Calculated properties

WFe3Al2 in P4/mmm by DFT-r2SCAN -> volume-normalized absorption cross section of a small nanosphere in water (400–700 nm) 14 μm²/μm³, volume-normalized absorption cross section of a small nanosphere in water (700–1350 nm) 4.2 μm²/μm³
AuHfPt in #107 by DFT-r2SCAN -> volume-normalized absorption cross section of a small nanosphere in water (400–700 nm) 8.1 μm²/μm³, volume-normalized absorption cross section of a small nanosphere in water (700–1350 nm) 7.0 μm²/μm³
HfMoZn4 in #216 by DFT-r2SCAN -> volume-normalized absorption cross section of a small nanosphere in water (400–700 nm) 11 μm²/μm³, volume-normalized absorption cross section of a small nanosphere in water (700–1350 nm) 5.4 μm²/μm³
Ag10LaZn2 in #69 by DFT-r2SCAN -> volume-normalized absorption cross section of a small nanosphere in water (400–700 nm) 26 μm²/μm³, volume-normalized absorption cross section of a small nanosphere in water (700–1350 nm) 2.6 μm²/μm³
Pt2Ru3Y8 in #65 by DFT-r2SCAN -> volume-normalized absorption cross section of a small nanosphere in water (400–700 nm) 20 μm²/μm³, volume-normalized absorption cross section of a small nanosphere in water (700–1350 nm) 6.9 μm²/μm³
CoIrSe6 in #2 by DFT-r2SCAN -> volume-normalized absorption cross section of a small nanosphere in water (400–700 nm) 9.9 μm²/μm³, volume-normalized absorption cross section of a small nanosphere in water (700–1350 nm) 2.8 μm²/μm³
Ga3MnRh4 in #166 by DFT-r2SCAN -> volume-normalized absorption cross section of a small nanosphere in water (400–700 nm) 14 μm²/μm³, volume-normalized absorption cross section of a small nanosphere in water (700–1350 nm) 5.9 μm²/μm³
CsCl-type CoTi by DFT-r2SCAN -> volume-normalized absorption cross section of a small nanosphere in water (400–700 nm) 7.3 μm²/μm³, volume-normalized absorption cross section of a small nanosphere in water (700–1350 nm) 6.2 μm²/μm³
MgOZr3 in #63 by DFT-r2SCAN -> volume-normalized absorption cross section of a small nanosphere in water (400–700 nm) 16 μm²/μm³, volume-normalized absorption cross section of a small nanosphere in water (700–1350 nm) 4.7 μm²/μm³
Ta2Ni3Pt4 in C2/m by DFT-r2SCAN -> volume-normalized absorption cross section of a small nanosphere in water (400–700 nm) 8.7 μm²/μm³, volume-normalized absorption cross section of a small nanosphere in water (700–1350 nm) 4.0 μm²/μm³
AgPd3Sn4Sr2 in #115 by DFT-r2SCAN -> volume-normalized absorption cross section of a small nanosphere in water (400–700 nm) 38 μm²/μm³, volume-normalized absorption cross section of a small nanosphere in water (700–1350 nm) 4.7 μm²/μm³
HoBi in Fm-3m by r²SCAN+rVV10 -> volume-normalized absorption cross section of a small nanosphere in water (400–700 nm) 11 μm²/μm³, volume-normalized absorption cross section of a small nanosphere in water (700–1350 nm) 4.2 μm²/μm³
Nb3Mn2Fe in P4/mmm by DFT-r2SCAN -> volume-normalized absorption cross section of a small nanosphere in water (400–700 nm) 8.0 μm²/μm³, volume-normalized absorption cross section of a small nanosphere in water (700–1350 nm) 2.9 μm²/μm³
Ge2PtSm in #71 by DFT-r2SCAN -> volume-normalized absorption cross section of a small nanosphere in water (400–700 nm) 12 μm²/μm³, volume-normalized absorption cross section of a small nanosphere in water (700–1350 nm) 6.0 μm²/μm³
Ac2SI2 in R-3m by r²SCAN+rVV10 -> volume-normalized absorption cross section of a small nanosphere in water (400–700 nm) 24 μm²/μm³, volume-normalized absorption cross section of a small nanosphere in water (700–1350 nm) 19 μm²/μm³
FeNi2Zn in #47 by DFT-r2SCAN -> volume-normalized absorption cross section of a small nanosphere in water (400–700 nm) 15 μm²/μm³, volume-normalized absorption cross section of a small nanosphere in water (700–1350 nm) 5.6 μm²/μm³
GaSeY2 in #63 by DFT-r2SCAN -> volume-normalized absorption cross section of a small nanosphere in water (400–700 nm) 24 μm²/μm³, volume-normalized absorption cross section of a small nanosphere in water (700–1350 nm) 9.2 μm²/μm³
hcp cobalt in #194 by DFT-r2SCAN -> volume-normalized absorption cross section of a small nanosphere in water (400–700 nm) 9.3 μm²/μm³, volume-normalized absorption cross section of a small nanosphere in water (700–1350 nm) 4.0 μm²/μm³
CoGa5U in #123 by DFT-r2SCAN -> volume-normalized absorption cross section of a small nanosphere in water (400–700 nm) 11 μm²/μm³, volume-normalized absorption cross section of a small nanosphere in water (700–1350 nm) 3.9 μm²/μm³
TlCu6O8Br in Fm-3m by DFT-r2SCAN -> volume-normalized absorption cross section of a small nanosphere in water (400–700 nm) 21 μm²/μm³, volume-normalized absorption cross section of a small nanosphere in water (700–1350 nm) 6.3 μm²/μm³
SrPt2ZnIn in I-4m2 by DFT-r2SCAN -> volume-normalized absorption cross section of a small nanosphere in water (400–700 nm) 21 μm²/μm³, volume-normalized absorption cross section of a small nanosphere in water (700–1350 nm) 7.5 μm²/μm³
C4HfNb2Sc in #160 by DFT-r2SCAN -> volume-normalized absorption cross section of a small nanosphere in water (400–700 nm) 13 μm²/μm³, volume-normalized absorption cross section of a small nanosphere in water (700–1350 nm) 7.2 μm²/μm³
Bi2Sn in #12 by r²SCAN+rVV10 -> volume-normalized absorption cross section of a small nanosphere in water (400–700 nm) 2.5 μm²/μm³, volume-normalized absorption cross section of a small nanosphere in water (700–1350 nm) 0.50 μm²/μm³
AlAu4Sn in #12 by DFT-r2SCAN -> volume-normalized absorption cross section of a small nanosphere in water (400–700 nm) 13 μm²/μm³, volume-normalized absorption cross section of a small nanosphere in water (700–1350 nm) 2.8 μm²/μm³